Calculated properties

Within r²SCAN, ordered Sc0.5Ga0.5N (R-3m) (same cell size and shape as ScInN2) is found to have a hole mass (harmonic mean over directions) of 0.601 m_e.
Ba2 La1 O6 Ta1 (R-3) (ε_biax = +4.5% in the (0001) plane) was studied in GGA-PBE (remark: doubtful), where its hole mass (harmonic mean over directions) equals 2.711 m_e.
Al3 As2 Ga3 Sb4 (Cm) (-2.4% equibiaxial strain in (100), other strain components zero) was studied in GGA-PBE, where its hole mass (harmonic mean over directions) equals 0.171 m_e.
ZrSiO4 (Cmmm) was studied in r²SCAN, where its hole mass (harmonic mean over directions) equals 1.711 m_e.
ScCu2InO4 (P2/m) (-0.5% biaxial strain in the (001) plane) was studied in GGA-PBE (remark: doubtful), where its hole mass (harmonic mean over directions) equals 3.633 m_e.
Within PW91, beta-quartz SiO2 (remark: doubtful) is found to have a hole mass (harmonic mean over directions) of 2.672 m_e.
Pt1 S4 Sn1 (P2/m) (ε_biax = -1% in the (001) plane) was studied in PBE+D3(BJ), where its hole mass (harmonic mean over directions) equals 0.469 m_e, its energy relative to the unstrained cell equals 1.479 meV/atom and its mean in-plane stress, positive in tension equals -1.115 GPa.
Cd1 O8 W2 Zn1 (P2) (under +4.5% shear between [001] and [010]) was studied in mBJ (remark: doubtful), where its hole mass (harmonic mean over directions) equals 1.351 m_e.
ordered Sn1.5Si1.5N4 (P-6) was studied in GGA-PBEsol (remark: doubtful), where its hole mass (harmonic mean over directions) equals 1.478 m_e.
Within r²SCAN, Ba1 O5 Ti2 (C2) (ε_biax = -1.2% in the (100) plane) is found to have a hole mass (harmonic mean over directions) of 2.580 m_e.
Ag1 Bi1 Se1 Te1 (R3m) was studied in revPBE+D3(BJ), where its hole mass (harmonic mean over directions) equals 0.256 m_e.
Sb4SSe3I4 (Pm) was studied in PBEsol+D3(BJ) (remark: doubtful), where its hole mass (harmonic mean over directions) equals 1.016 m_e.